Relaxed structures from a DFT study of the reaction SiH2Cl* → SiH2* + Cl* (decomposition of an adsorbed fragment; the group's Cl moves to a surface Ge atom that is three or more bonds from its site, and its Si atom bonds to a surface Ge atom that is two bonds from its site) at the two atoms of one dimer (Ge-SiH2Cl and Ge-Cl) on otherwise clean Ge(001)-2×1

They can include metastable forms and reference structures, such as a clean host or a free molecule. Learned potentials proposed many of the starting structures, and made any amorphous part.

A slab (Cl2Ge112H34Si), relaxed in r2SCAN+rVV10 with the first 64 atoms held:
149
Lattice="16.001 0 0 0 16.001 0 0 0 25" pbc="T T F"
H 2 0.829 6
H 6 0.829 6
H 10.001 0.829 6
H 14.001 0.829 6
H 2 3.171 6
H 6 3.171 6
H 10.001 3.171 6
H 14.001 3.171 6
H 2 4.829 6
H 6 4.829 6
H 10.001 4.829 6
H 14.001 4.829 6
H 2 7.171 6
H 6 7.171 6
H 10.001 7.171 6
H 14.001 7.171 6
H 2 8.83 6
H 6 8.83 6
H 10.001 8.83 6
H 14.001 8.83 6
H 2 11.172 6
H 6 11.172 6
H 10.001 11.172 6
H 14.001 11.172 6
H 2 12.83 6
H 6 12.83 6
H 10.001 12.83 6
H 14.001 12.83 6
H 2 15.172 6
H 6 15.172 6
H 10.001 15.172 6
H 14.001 15.172 6
Ge 2 2 7
Ge 6 2 7
Ge 10.001 2 7
Ge 14.001 2 7
Ge 2 6 7
Ge 6 6 7
Ge 10.001 6 7
Ge 14.001 6 7
Ge 2 10.001 7
Ge 6 10.001 7
Ge 10.001 10.001 7
Ge 14.001 10.001 7
Ge 2 14.001 7
Ge 6 14.001 7
Ge 10.001 14.001 7
Ge 14.001 14.001 7
Ge 0 2 8.414
Ge 4 2 8.414
Ge 8.001 2 8.414
Ge 12.001 2 8.414
Ge 0 6 8.414
Ge 4 6 8.414
Ge 8.001 6 8.414
Ge 12.001 6 8.414
Ge 0 10.001 8.414
Ge 4 10.001 8.414
Ge 8.001 10.001 8.414
Ge 12.001 10.001 8.414
Ge 0 14.001 8.414
Ge 4 14.001 8.414
Ge 8.001 14.001 8.414
Ge 12.001 14.001 8.414
Ge 4.014 -0.001 9.828
Ge 7.939 -0.001 9.828
Ge 15.934 0 9.824
Ge 4.058 3.999 9.821
Ge 7.985 3.998 9.82
Ge 12.06 4 9.825
Ge 15.984 4 9.825
Ge 4.011 7.999 9.823
Ge 7.954 8 9.822
Ge 12.026 7.997 9.819
Ge 15.937 8 9.825
Ge 4.057 12.004 9.819
Ge 7.988 12.005 9.819
Ge 12.067 12.005 9.82
Ge 15.987 12.002 9.824
Ge 12.007 15.999 9.832
Ge 1.966 0 11.144
Ge 2.029 4 11.145
Ge 10.023 4 11.143
Ge 1.968 7.999 11.147
Ge 9.989 7.993 11.14
Ge 2.032 12 11.145
Ge 10.032 12.007 11.131
Ge 9.962 15.991 11.166
Ge 5.974 -0.001 11.335
Ge 13.968 0 11.333
Ge 6.027 3.992 11.32
Ge 14.028 4.003 11.333
Ge 5.979 8 11.313
Ge 13.974 8 11.337
Ge 6.026 12.014 11.314
Ge 14.032 12 11.33
Ge 1.999 2 12.533
Ge 10.006 2.004 12.541
Ge 1.996 5.998 12.538
Ge 10.037 5.993 12.523
Ge 2.003 10.001 12.536
Ge 10.062 10.009 12.486
Ge 1.999 14.001 12.534
Ge 10.001 13.983 12.559
Ge 5.999 2.001 12.796
Ge 14.001 2.001 12.793
Ge 5.977 5.998 12.769
Ge 13.991 5.996 12.801
Ge 5.978 10.009 12.754
Ge 13.997 10.007 12.796
Ge 6.002 13.998 12.799
Ge 13.999 13.999 12.792
Ge 8.11 9.988 13.991
Ge 0.088 1.871 14.13
Ge 8.088 1.859 14.136
Ge 3.91 2.132 14.13
Ge 11.917 2.13 14.14
Ge 3.909 5.871 14.133
Ge 11.893 5.876 14.124
Ge 8.083 6.017 14.072
Ge 0.082 6.132 14.132
Ge 0.087 9.872 14.129
Ge 3.917 10.135 14.133
Ge 11.899 10.139 14.11
Ge 3.911 13.872 14.129
Ge 11.923 13.856 14.147
Ge 0.086 14.128 14.128
Ge 8.083 14.125 14.158
Ge 3.011 0.001 14.915
Ge 0.984 4.003 14.919
Ge 3.015 8.004 14.915
Ge 0.99 12 14.916
Ge 11.019 15.992 14.913
Ge 9.043 3.949 14.952
Ge 9.028 12.023 14.98
Ge 11.307 8.014 15.209
Ge 8.8 8.027 15.29
Ge 8.631 -0.001 15.748
Ge 3.378 4 15.748
Ge 0.625 8.003 15.747
Ge 3.383 12.006 15.749
Ge 0.621 15.999 15.742
Ge 11.426 4.01 15.765
Ge 11.434 11.979 15.779
Cl 11.927 8.03 17.32
H 6.452 8.161 17.484
Si 7.918 8.392 17.462
Cl 8.219 10.399 17.902
H 8.574 7.605 18.528

A slab (Cl2Ge112H34Si), relaxed in r2SCAN+rVV10 with the first 64 atoms held:
149
Lattice="16.001 0 0 0 16.001 0 0 0 25" pbc="T T F"
H 2 0.829 6
H 6 0.829 6
H 10.001 0.829 6
H 14.001 0.829 6
H 2 3.171 6
H 6 3.171 6
H 10.001 3.171 6
H 14.001 3.171 6
H 2 4.829 6
H 6 4.829 6
H 10.001 4.829 6
H 14.001 4.829 6
H 2 7.171 6
H 6 7.171 6
H 10.001 7.171 6
H 14.001 7.171 6
H 2 8.83 6
H 6 8.83 6
H 10.001 8.83 6
H 14.001 8.83 6
H 2 11.172 6
H 6 11.172 6
H 10.001 11.172 6
H 14.001 11.172 6
H 2 12.83 6
H 6 12.83 6
H 10.001 12.83 6
H 14.001 12.83 6
H 2 15.172 6
H 6 15.172 6
H 10.001 15.172 6
H 14.001 15.172 6
Ge 2 2 7
Ge 6 2 7
Ge 10.001 2 7
Ge 14.001 2 7
Ge 2 6 7
Ge 6 6 7
Ge 10.001 6 7
Ge 14.001 6 7
Ge 2 10.001 7
Ge 6 10.001 7
Ge 10.001 10.001 7
Ge 14.001 10.001 7
Ge 2 14.001 7
Ge 6 14.001 7
Ge 10.001 14.001 7
Ge 14.001 14.001 7
Ge 0 2 8.414
Ge 4 2 8.414
Ge 8.001 2 8.414
Ge 12.001 2 8.414
Ge 0 6 8.414
Ge 4 6 8.414
Ge 8.001 6 8.414
Ge 12.001 6 8.414
Ge 0 10.001 8.414
Ge 4 10.001 8.414
Ge 8.001 10.001 8.414
Ge 12.001 10.001 8.414
Ge 0 14.001 8.414
Ge 4 14.001 8.414
Ge 8.001 14.001 8.414
Ge 12.001 14.001 8.414
Ge 4.014 0 9.826
Ge 7.939 0 9.826
Ge 12.012 -0.001 9.828
Ge 15.937 0 9.824
Ge 4.057 3.998 9.821
Ge 7.986 3.997 9.82
Ge 12.064 3.998 9.824
Ge 15.986 4 9.824
Ge 4.009 8.001 9.823
Ge 7.951 8.001 9.822
Ge 12.023 8 9.822
Ge 15.937 8.001 9.826
Ge 4.057 12.002 9.821
Ge 7.987 12.004 9.82
Ge 12.065 12.002 9.823
Ge 15.986 12.002 9.824
Ge 1.967 0 11.144
Ge 2.029 4.001 11.146
Ge 10.027 3.998 11.138
Ge 1.966 8.002 11.148
Ge 9.982 7.999 11.146
Ge 2.029 12.004 11.146
Ge 10.029 12.002 11.138
Ge 9.966 0 11.156
Ge 5.973 0 11.333
Ge 13.971 0 11.333
Ge 6.026 3.991 11.318
Ge 14.031 4.002 11.331
Ge 5.978 8.001 11.314
Ge 13.973 8 11.339
Ge 6.027 12.009 11.318
Ge 14.032 11.997 11.332
Ge 2.001 2 12.533
Ge 10.005 2.006 12.54
Ge 2 5.999 12.537
Ge 10.043 5.989 12.512
Ge 2.001 10.006 12.535
Ge 10.045 10.01 12.512
Ge 2.002 14.003 12.537
Ge 10.011 13.995 12.542
Ge 5.998 2.002 12.796
Ge 14.004 2.001 12.793
Ge 5.976 5.996 12.763
Ge 13.998 5.994 12.8
Ge 5.976 10.004 12.766
Ge 13.999 10.004 12.802
Ge 5.999 13.999 12.793
Ge 14.007 13.998 12.791
Ge 8.088 6.016 14.047
Ge 8.09 9.984 14.048
Ge 0.091 1.871 14.131
Ge 8.088 1.864 14.135
Ge 3.91 2.132 14.131
Ge 11.918 2.134 14.136
Ge 3.911 5.871 14.13
Ge 11.898 5.87 14.116
Ge 0.088 6.131 14.134
Ge 0.091 9.866 14.135
Ge 3.91 10.13 14.128
Ge 11.898 10.129 14.118
Ge 3.915 13.868 14.134
Ge 11.925 13.869 14.14
Ge 0.091 14.126 14.132
Ge 8.086 14.14 14.135
Ge 3.013 -0.001 14.916
Ge 11.019 0 14.915
Ge 0.99 4.002 14.917
Ge 9.04 3.956 14.95
Ge 3.023 8 14.922
Ge 0.992 11.995 14.918
Ge 9.042 12.048 14.942
Ge 11.309 7.998 15.214
Ge 8.807 7.999 15.3
Ge 0.624 -0.002 15.744
Ge 8.628 0 15.746
Ge 3.381 4.002 15.748
Ge 11.427 4.011 15.763
Ge 0.628 7.999 15.759
Ge 3.386 11.996 15.751
Ge 11.426 11.99 15.762
Cl 5.815 8.277 17.238
Cl 11.913 7.995 17.334
Si 7.866 8.022 17.471
H 8.07 6.741 18.187
H 8.351 9.16 18.285

A slab (Cl2Ge112H34Si), relaxed in r2SCAN+rVV10 with the first 64 atoms held:
149
Lattice="16.001 0 0 0 16.001 0 0 0 25" pbc="T T F"
H 2 0.829 6
H 6 0.829 6
H 10.001 0.829 6
H 14.001 0.829 6
H 2 3.171 6
H 6 3.171 6
H 10.001 3.171 6
H 14.001 3.171 6
H 2 4.829 6
H 6 4.829 6
H 10.001 4.829 6
H 14.001 4.829 6
H 2 7.171 6
H 6 7.171 6
H 10.001 7.171 6
H 14.001 7.171 6
H 2 8.83 6
H 6 8.83 6
H 10.001 8.83 6
H 14.001 8.83 6
H 2 11.172 6
H 6 11.172 6
H 10.001 11.172 6
H 14.001 11.172 6
H 2 12.83 6
H 6 12.83 6
H 10.001 12.83 6
H 14.001 12.83 6
H 2 15.172 6
H 6 15.172 6
H 10.001 15.172 6
H 14.001 15.172 6
Ge 2 2 7
Ge 6 2 7
Ge 10.001 2 7
Ge 14.001 2 7
Ge 2 6 7
Ge 6 6 7
Ge 10.001 6 7
Ge 14.001 6 7
Ge 2 10.001 7
Ge 6 10.001 7
Ge 10.001 10.001 7
Ge 14.001 10.001 7
Ge 2 14.001 7
Ge 6 14.001 7
Ge 10.001 14.001 7
Ge 14.001 14.001 7
Ge 0 2 8.414
Ge 4 2 8.414
Ge 8.001 2 8.414
Ge 12.001 2 8.414
Ge 0 6 8.414
Ge 4 6 8.414
Ge 8.001 6 8.414
Ge 12.001 6 8.414
Ge 0 10.001 8.414
Ge 4 10.001 8.414
Ge 8.001 10.001 8.414
Ge 12.001 10.001 8.414
Ge 0 14.001 8.414
Ge 4 14.001 8.414
Ge 8.001 14.001 8.414
Ge 12.001 14.001 8.414
Ge 4.032 0 9.831
Ge 7.97 0.001 9.835
Ge 12.043 0.001 9.817
Ge 15.955 0 9.818
Ge 4.046 4 9.815
Ge 7.96 3.998 9.815
Ge 12.037 3.996 9.826
Ge 15.976 3.999 9.83
Ge 4.032 8.001 9.833
Ge 7.957 8.002 9.829
Ge 12.029 8.002 9.814
Ge 15.957 8.001 9.816
Ge 4.048 12 9.818
Ge 7.961 12.002 9.817
Ge 12.033 12.002 9.83
Ge 15.975 12.002 9.831
Ge 1.981 -0.001 11.144
Ge 2.022 4.002 11.147
Ge 9.991 3.998 11.137
Ge 1.98 8.001 11.145
Ge 10.003 8.006 11.143
Ge 2.022 11.999 11.148
Ge 9.989 11.996 11.147
Ge 10.022 0.001 11.152
Ge 5.998 0.001 11.339
Ge 13.997 0 11.324
Ge 6.002 4.004 11.318
Ge 14.006 3.991 11.328
Ge 5.995 8.003 11.347
Ge 13.989 8.002 11.308
Ge 6.004 11.995 11.322
Ge 14.004 12.01 11.33
Ge 1.998 1.999 12.533
Ge 9.993 2.006 12.54
Ge 2 6.003 12.538
Ge 9.964 5.995 12.502
Ge 1.997 9.998 12.538
Ge 9.953 10.004 12.528
Ge 1.998 14.001 12.536
Ge 9.998 13.998 12.535
Ge 5.992 2.008 12.786
Ge 14 1.996 12.797
Ge 6.006 5.991 12.794
Ge 14.025 6.002 12.766
Ge 6.009 10.01 12.805
Ge 14.022 9.999 12.771
Ge 5.995 13.995 12.786
Ge 13.999 14.005 12.797
Ge 0.088 1.865 14.13
Ge 11.911 1.852 14.137
Ge 3.91 2.134 14.129
Ge 8.073 2.131 14.131
Ge 3.917 5.873 14.127
Ge 8.111 5.901 14.098
Ge 11.909 6 14.05
Ge 0.09 6.133 14.136
Ge 0.089 9.865 14.138
Ge 11.909 10.003 14.066
Ge 3.914 10.133 14.129
Ge 8.101 10.102 14.139
Ge 3.913 13.868 14.13
Ge 8.08 13.869 14.122
Ge 0.086 14.132 14.131
Ge 11.909 14.149 14.137
Ge 3.019 0 14.915
Ge 8.972 -0.001 14.913
Ge 10.949 3.943 14.939
Ge 0.983 3.998 14.916
Ge 3.019 8.003 14.921
Ge 0.982 12.001 14.919
Ge 10.942 12.062 14.948
Ge 8.623 7.989 15.301
Ge 11.127 7.997 15.261
Ge 3.374 4.005 15.743
Ge 8.564 4.022 15.731
Ge 3.373 12 15.746
Ge 0.627 15.999 15.747
Ge 11.363 0 15.752
Ge 0.621 7.998 15.759
Ge 8.56 11.999 15.755
Cl 11.926 7.968 17.302
Si 8.006 7.775 17.585
H 6.555 7.476 17.678
H 8.776 6.691 18.236
Cl 8.354 9.525 18.614

A slab (Cl2Ge112H34Si), relaxed in r2SCAN+rVV10 with the first 64 atoms held:
149
Lattice="16.001 0 0 0 16.001 0 0 0 25" pbc="T T F"
H 2 0.829 6
H 6 0.829 6
H 10.001 0.829 6
H 14.001 0.829 6
H 2 3.171 6
H 6 3.171 6
H 10.001 3.171 6
H 14.001 3.171 6
H 2 4.829 6
H 6 4.829 6
H 10.001 4.829 6
H 14.001 4.829 6
H 2 7.171 6
H 6 7.171 6
H 10.001 7.171 6
H 14.001 7.171 6
H 2 8.83 6
H 6 8.83 6
H 10.001 8.83 6
H 14.001 8.83 6
H 2 11.172 6
H 6 11.172 6
H 10.001 11.172 6
H 14.001 11.172 6
H 2 12.83 6
H 6 12.83 6
H 10.001 12.83 6
H 14.001 12.83 6
H 2 15.172 6
H 6 15.172 6
H 10.001 15.172 6
H 14.001 15.172 6
Ge 2 2 7
Ge 6 2 7
Ge 10.001 2 7
Ge 14.001 2 7
Ge 2 6 7
Ge 6 6 7
Ge 10.001 6 7
Ge 14.001 6 7
Ge 2 10.001 7
Ge 6 10.001 7
Ge 10.001 10.001 7
Ge 14.001 10.001 7
Ge 2 14.001 7
Ge 6 14.001 7
Ge 10.001 14.001 7
Ge 14.001 14.001 7
Ge 0 2 8.414
Ge 4 2 8.414
Ge 8.001 2 8.414
Ge 12.001 2 8.414
Ge 0 6 8.414
Ge 4 6 8.414
Ge 8.001 6 8.414
Ge 12.001 6 8.414
Ge 0 10.001 8.414
Ge 4 10.001 8.414
Ge 8.001 10.001 8.414
Ge 12.001 10.001 8.414
Ge 0 14.001 8.414
Ge 4 14.001 8.414
Ge 8.001 14.001 8.414
Ge 12.001 14.001 8.414
Ge 4.032 0 9.832
Ge 7.97 0 9.836
Ge 12.043 0 9.819
Ge 15.956 0 9.819
Ge 4.045 4 9.816
Ge 7.961 3.999 9.816
Ge 12.037 3.997 9.828
Ge 15.976 3.999 9.831
Ge 4.031 8 9.832
Ge 7.957 8.001 9.828
Ge 12.031 8 9.813
Ge 15.958 8 9.816
Ge 4.045 12.001 9.816
Ge 7.961 12.002 9.816
Ge 12.038 12.004 9.827
Ge 15.975 12.003 9.83
Ge 1.982 0.001 11.145
Ge 2.021 4.004 11.149
Ge 9.991 4 11.141
Ge 1.98 8.002 11.146
Ge 10.005 8.001 11.14
Ge 2.02 12.001 11.147
Ge 9.993 12.001 11.139
Ge 10.021 0 11.157
Ge 5.999 -0.001 11.341
Ge 13.998 0 11.325
Ge 6.001 4.003 11.318
Ge 14.006 3.993 11.332
Ge 5.994 8.001 11.344
Ge 13.991 8.001 11.308
Ge 6.001 11.997 11.317
Ge 14.005 12.009 11.332
Ge 1.999 2.001 12.534
Ge 9.993 2.006 12.543
Ge 2.002 6.005 12.54
Ge 9.961 5.996 12.511
Ge 2.001 10.001 12.535
Ge 9.965 10.007 12.508
Ge 1.998 14.003 12.536
Ge 9.992 13.993 12.541
Ge 5.992 2.007 12.788
Ge 14.002 1.996 12.798
Ge 6.005 5.99 12.794
Ge 14.027 6.004 12.772
Ge 6.003 10.01 12.793
Ge 14.027 9.997 12.774
Ge 5.993 13.992 12.788
Ge 14.001 14.005 12.798
Ge 0.09 1.866 14.133
Ge 11.912 1.852 14.137
Ge 3.909 2.133 14.13
Ge 8.074 2.132 14.132
Ge 3.918 5.871 14.126
Ge 8.103 5.894 14.106
Ge 11.909 6 14.059
Ge 0.094 6.136 14.142
Ge 0.096 9.863 14.14
Ge 11.909 10.001 14.062
Ge 3.914 10.128 14.12
Ge 8.105 10.1 14.096
Ge 3.911 13.863 14.132
Ge 8.074 13.865 14.133
Ge 0.088 14.131 14.133
Ge 11.91 14.149 14.137
Ge 10.946 3.94 14.943
Ge 0.987 3.999 14.917
Ge 3.033 8 14.929
Ge 0.988 11.999 14.918
Ge 10.945 12.062 14.943
Ge 3.019 15.998 14.915
Ge 8.971 15.999 14.917
Ge 8.62 8 15.269
Ge 11.118 8 15.263
Ge 3.378 4.006 15.744
Ge 8.562 4.018 15.742
Ge 3.379 11.989 15.746
Ge 8.56 11.972 15.738
Ge 0.628 15.999 15.748
Ge 11.363 0 15.75
Ge 0.628 8 15.77
Cl 11.856 7.995 17.333
Cl 5.769 8.439 17.32
Si 7.818 8.11 17.496
H 7.994 6.851 18.255
H 8.374 9.255 18.252

A slab (Cl2Ge112H34Si), relaxed in r2SCAN+rVV10 with the first 64 atoms held:
149
Lattice="16.001 0 0 0 16.001 0 0 0 25" pbc="T T F"
H 2 0.829 6
H 6 0.829 6
H 10.001 0.829 6
H 14.001 0.829 6
H 2 3.171 6
H 6 3.171 6
H 10.001 3.171 6
H 14.001 3.171 6
H 2 4.829 6
H 6 4.829 6
H 10.001 4.829 6
H 14.001 4.829 6
H 2 7.171 6
H 6 7.171 6
H 10.001 7.171 6
H 14.001 7.171 6
H 2 8.83 6
H 6 8.83 6
H 10.001 8.83 6
H 14.001 8.83 6
H 2 11.172 6
H 6 11.172 6
H 10.001 11.172 6
H 14.001 11.172 6
H 2 12.83 6
H 6 12.83 6
H 10.001 12.83 6
H 14.001 12.83 6
H 2 15.172 6
H 6 15.172 6
H 10.001 15.172 6
H 14.001 15.172 6
Ge 2 2 7
Ge 6 2 7
Ge 10.001 2 7
Ge 14.001 2 7
Ge 2 6 7
Ge 6 6 7
Ge 10.001 6 7
Ge 14.001 6 7
Ge 2 10.001 7
Ge 6 10.001 7
Ge 10.001 10.001 7
Ge 14.001 10.001 7
Ge 2 14.001 7
Ge 6 14.001 7
Ge 10.001 14.001 7
Ge 14.001 14.001 7
Ge 0 2 8.414
Ge 4 2 8.414
Ge 8.001 2 8.414
Ge 12.001 2 8.414
Ge 0 6 8.414
Ge 4 6 8.414
Ge 8.001 6 8.414
Ge 12.001 6 8.414
Ge 0 10.001 8.414
Ge 4 10.001 8.414
Ge 8.001 10.001 8.414
Ge 12.001 10.001 8.414
Ge 0 14.001 8.414
Ge 4 14.001 8.414
Ge 8.001 14.001 8.414
Ge 12.001 14.001 8.414
Ge 4.032 -0.001 9.831
Ge 7.97 0 9.835
Ge 12.044 -0.001 9.817
Ge 15.956 0 9.819
Ge 4.047 4.001 9.818
Ge 7.962 3.999 9.818
Ge 12.034 3.998 9.83
Ge 15.975 3.999 9.831
Ge 4.032 7.999 9.833
Ge 7.957 8 9.828
Ge 12.028 7.999 9.814
Ge 15.957 8 9.816
Ge 4.046 12.001 9.816
Ge 7.961 12.002 9.815
Ge 12.038 12.004 9.826
Ge 15.976 12.003 9.83
Ge 1.981 0.002 11.144
Ge 2.023 4.004 11.148
Ge 9.989 4.004 11.148
Ge 1.98 8.001 11.145
Ge 10.002 7.996 11.142
Ge 2.022 12.002 11.147
Ge 9.993 12 11.137
Ge 10.022 15.999 11.153
Ge 5.998 0 11.339
Ge 13.997 0.001 11.324
Ge 6.004 4.005 11.322
Ge 14.004 3.992 11.33
Ge 5.995 7.999 11.346
Ge 13.988 8 11.308
Ge 6.003 11.997 11.318
Ge 14.006 12.011 11.329
Ge 1.999 2.001 12.534
Ge 9.999 2.001 12.538
Ge 1.998 6.005 12.54
Ge 9.953 5.998 12.526
Ge 1.999 10 12.536
Ge 9.965 10.005 12.503
Ge 1.999 14.004 12.535
Ge 9.994 13.992 12.538
Ge 5.994 2.005 12.786
Ge 14.001 1.997 12.797
Ge 6.01 5.992 12.804
Ge 14.02 6.003 12.771
Ge 6.007 10.01 12.793
Ge 14.024 10 12.768
Ge 5.995 13.993 12.786
Ge 14 14.005 12.797
Ge 0.089 1.866 14.131
Ge 11.913 1.853 14.138
Ge 3.911 2.133 14.129
Ge 8.079 2.132 14.123
Ge 3.916 5.868 14.129
Ge 8.103 5.899 14.137
Ge 11.907 6 14.066
Ge 0.087 6.133 14.138
Ge 0.09 9.866 14.136
Ge 11.908 10.001 14.054
Ge 3.916 10.129 14.126
Ge 8.111 10.1 14.098
Ge 3.912 13.866 14.129
Ge 8.077 13.868 14.129
Ge 0.088 14.133 14.131
Ge 11.91 14.149 14.137
Ge 3.02 -0.001 14.915
Ge 8.973 0.001 14.912
Ge 10.943 3.939 14.946
Ge 0.983 3.998 14.918
Ge 3.019 7.999 14.918
Ge 0.983 12 14.917
Ge 10.949 12.06 14.942
Ge 8.623 8.01 15.299
Ge 11.125 8.005 15.265
Ge 0.629 -0.001 15.748
Ge 3.374 4.003 15.745
Ge 3.374 11.996 15.743
Ge 8.564 11.978 15.732
Ge 11.363 0 15.751
Ge 8.562 4.002 15.752
Ge 0.623 8 15.758
Cl 11.913 8.025 17.311
Si 7.955 8.223 17.569
H 6.5 8.521 17.611
H 8.701 9.306 18.247
Cl 8.267 6.471 18.606

A slab (Cl2Ge112H36Si), relaxed in r2SCAN+rVV10 with the first 64 atoms held:
151
Lattice="16.001 0 0 0 16.001 0 0 0 25" pbc="T T F"
H 2 0.829 6
H 6 0.829 6
H 10.001 0.829 6
H 14.001 0.829 6
H 2 3.171 6
H 6 3.171 6
H 10.001 3.171 6
H 14.001 3.171 6
H 2 4.829 6
H 6 4.829 6
H 10.001 4.829 6
H 14.001 4.829 6
H 2 7.171 6
H 6 7.171 6
H 10.001 7.171 6
H 14.001 7.171 6
H 2 8.83 6
H 6 8.83 6
H 10.001 8.83 6
H 14.001 8.83 6
H 2 11.172 6
H 6 11.172 6
H 10.001 11.172 6
H 14.001 11.172 6
H 2 12.83 6
H 6 12.83 6
H 10.001 12.83 6
H 14.001 12.83 6
H 2 15.172 6
H 6 15.172 6
H 10.001 15.172 6
H 14.001 15.172 6
Ge 2 2 7
Ge 6 2 7
Ge 10.001 2 7
Ge 14.001 2 7
Ge 2 6 7
Ge 6 6 7
Ge 10.001 6 7
Ge 14.001 6 7
Ge 2 10.001 7
Ge 6 10.001 7
Ge 10.001 10.001 7
Ge 14.001 10.001 7
Ge 2 14.001 7
Ge 6 14.001 7
Ge 10.001 14.001 7
Ge 14.001 14.001 7
Ge 0 2 8.414
Ge 4 2 8.414
Ge 8.001 2 8.414
Ge 12.001 2 8.414
Ge 0 6 8.414
Ge 4 6 8.414
Ge 8.001 6 8.414
Ge 12.001 6 8.414
Ge 0 10.001 8.414
Ge 4 10.001 8.414
Ge 8.001 10.001 8.414
Ge 12.001 10.001 8.414
Ge 0 14.001 8.414
Ge 4 14.001 8.414
Ge 8.001 14.001 8.414
Ge 12.001 14.001 8.414
Ge 4.025 0.004 9.838
Ge 7.946 0.003 9.836
Ge 11.995 0.007 9.837
Ge 15.939 0.001 9.824
Ge 4.053 3.991 9.812
Ge 7.982 3.994 9.813
Ge 12.072 3.985 9.804
Ge 15.994 3.998 9.824
Ge 4.013 8.007 9.817
Ge 7.957 8.005 9.818
Ge 12.045 8.016 9.8
Ge 15.956 8.003 9.819
Ge 4.061 11.998 9.833
Ge 7.977 12 9.829
Ge 12.024 11.992 9.844
Ge 15.975 12.001 9.832
Ge 1.969 0.001 11.147
Ge 2.034 4.003 11.149
Ge 10.04 3.957 11.1
Ge 10.014 8.042 11.1
Ge 2.024 12.004 11.149
Ge 9.961 0.022 11.195
Ge 1.977 8.003 11.15
Ge 9.989 11.978 11.194
Ge 13.964 0.005 11.324
Ge 6.014 3.972 11.304
Ge 14.03 3.995 11.316
Ge 5.974 8.016 11.302
Ge 13.992 8.008 11.313
Ge 14.004 11.995 11.335
Ge 5.987 0.012 11.36
Ge 6.031 12.001 11.35
Ge 10.112 6 12.345
Ge 1.99 2.002 12.535
Ge 2.026 6.004 12.542
Ge 1.99 10.004 12.539
Ge 1.994 14.005 12.541
Ge 9.952 14.004 12.546
Ge 9.923 2.033 12.592
Ge 9.952 9.961 12.584
Ge 5.981 5.995 12.697
Ge 6.018 2.017 12.842
Ge 14 2.003 12.792
Ge 14.049 6 12.755
Ge 5.99 9.983 12.812
Ge 13.998 9.993 12.8
Ge 6.002 14.007 12.814
Ge 14.005 14.006 12.785
Ge 8.181 5.989 13.745
Ge 11.922 5.978 13.986
Ge 0.083 1.866 14.14
Ge 3.901 2.128 14.129
Ge 11.888 2.059 14.112
Ge 3.951 5.868 14.133
Ge 0.107 6.125 14.128
Ge 0.082 9.858 14.143
Ge 11.876 10.002 14.099
Ge 3.9 10.128 14.133
Ge 3.908 13.868 14.139
Ge 11.897 13.97 14.097
Ge 0.082 14.124 14.138
Ge 8.095 14.124 14.147
Ge 8.059 9.899 14.2
Ge 8.086 1.99 14.266
Ge 0.995 3.995 14.92
Ge 3.024 7.99 14.916
Ge 0.981 11.991 14.921
Ge 3.006 15.998 14.923
Ge 10.897 0.013 14.991
Ge 11.195 4.078 15.327
Ge 11.204 7.938 15.253
Ge 8.708 12.018 15.306
Ge 8.701 4.213 15.351
Ge 8.706 7.752 15.365
Ge 11.215 11.987 15.369
Ge 3.388 3.998 15.746
Ge 8.533 0.006 15.791
Ge 0.63 7.986 15.757
Ge 3.372 11.997 15.756
Ge 0.614 15.995 15.753
H 11.793 4.108 16.741
H 11.742 12.01 16.809
Si 8.049 5.981 16.931
H 6.558 5.995 16.984
Cl 12.004 7.832 17.293
Cl 8.005 12.034 17.38
H 8.58 5.989 18.321
